DFT results

Pb3As2 in R-3m, no. 166 | r2SCAN+rVV10 | E_f -0.1 eV/atom
Lu2MgCd3 in Pmm2 | r2SCAN+rVV10 | E_f -0.2 eV/atom
Ti2HfScN4 in P4/mmm, no. 123 | r²SCAN | E_f -2.0 eV/atom
Ga4MoLi2 in I4/mmm, no. 139 | r²SCAN | E_f -0.2 eV/atom
CoYGe2 in Cmcm, no. 63 | r²SCAN | E_f -0.6 eV/atom
CaNiBN in P4/nmm | r²SCAN | E_f -1.0 eV/atom
K2N3Cl in R-3m, no. 166 | r2SCAN+rVV10 | E_f -0.9 eV/atom
CdBaLi2Sb2 in P3m1, no. 156 | r²SCAN | E_f -0.9 eV/atom
Nb2BaKO6 in Fm-3m, no. 225 | r²SCAN | E_f -3.0 eV/atom
KP2N3F2 in Pnc2, no. 30 | r²SCAN | E_f -1.5 eV/atom
TlVO5Se in Pna21, no. 33 | r²SCAN | E_f -1.6 eV/atom
Ga2Pd2Ca in I4/mmm, no. 139 | GGA-PBEsol | E_f -0.7 eV/atom
Na3PO2S2 in C2, no. 5 | r2SCAN+rVV10 | E_f -1.7 eV/atom
CaMn2N2 in P-3m1 | r²SCAN | E_f -0.7 eV/atom
MoAs in P-6m2, no. 187 | r2SCAN+rVV10 | E_f -0.3 eV/atom
K6Si2O7 in P21/c | r²SCAN | E_f -2.4 eV/atom